With r2SCAN, we obtain for rhombohedral ScAl₃O₆ (space group R-3) (remark: without LO-TO splitting) a highest-frequency Γ mode without LO–TO splitting of 810 cm^-1.